* Co2NiCu (R-3m): r2SCAN colour parameter L* 84, colour parameter a* 1, b* 3, C*ab 3
* YAu2Al3 (C2/m): r2SCAN colour parameter L* 77, colour parameter a* 0.00, b* -1, C*ab 1
* BaPdZnGe2 (I-4m2): r2SCAN colour parameter L* 75, colour parameter a* 0.00, b* -3, C*ab 3
* Ni8Bi8SI (P4): r2SCAN colour parameter L* 73, colour parameter a* 2, b* 0.00, C*ab 2
* VFe4Pt (F-43m): r2SCAN colour parameter L* 81, colour parameter a* -1, b* 1, C*ab 2
* MgZrSb2 (Imm2): r2SCAN+rVV10 colour parameter L* 75, colour parameter a* -2, b* 2, C*ab 3
* ZrNbBi (I4/mmm): r2SCAN colour parameter L* 76, colour parameter a* 0.00, b* 3, C*ab 3
* URu2Rh (P4/mmm): r2SCAN colour parameter L* 83, colour parameter a* 4, b* -1, C*ab 4
* LaCu2Sb2 (Cmcm): r2SCAN colour parameter L* 74, colour parameter a* 1, b* 0.00, C*ab 1
* SmPdSb (P63/mmc): r2SCAN colour parameter L* 75, colour parameter a* 0.00, b* 11, C*ab 11
* Na3Li4Sn2 (P-3m1): r2SCAN colour parameter L* 62, colour parameter a* 16, b* -6, C*ab 17
* RhPtZn (Pm): r2SCAN colour parameter L* 85, colour parameter a* 1, b* 6, C*ab 6
* HfCuAl (P-62m): r2SCAN colour parameter L* 79, colour parameter a* -1, b* -2, C*ab 2
* Ca2Pd5Ge2 (P4/mmm): r2SCAN colour parameter L* 82, colour parameter a* 0.00, b* 5, C*ab 5
* YInAl2 (P4/mmm): r2SCAN colour parameter L* 86, colour parameter a* -4, b* 0.00, C*ab 4
* BaSrPt2Ga4 (Amm2): r2SCAN colour parameter L* 78, colour parameter a* 1, b* 13, C*ab 13
* La4PtZn3 (P4/mmm): r2SCAN colour parameter L* 82, colour parameter a* -4, b* 2, C*ab 5
* Y2Pd6Sn (P-3m1): r2SCAN colour parameter L* 80, colour parameter a* -2, b* 4, C*ab 5
* Ca2Pd12Si7 (P-3): r2SCAN colour parameter L* 77, colour parameter a* 3, b* 1, C*ab 3
* MgHfPt (Pnma): r2SCAN colour parameter L* 70, colour parameter a* 5, b* 0.00, C*ab 5
* Ag5ZnAl6 (Cmmm): r2SCAN colour parameter L* 91, colour parameter a* 2, b* 8, C*ab 8
* RhPd3 (Pm-3m): r2SCAN colour parameter L* 88, colour parameter a* 1, b* 2, C*ab 2
* Co2NbIn (P4/mmm): r2SCAN colour parameter L* 77, colour parameter a* 2, b* -2, C*ab 2
* LaRh6Ga12 (R-3m): r2SCAN colour parameter L* 76, colour parameter a* 0.00, b* 2, C*ab 2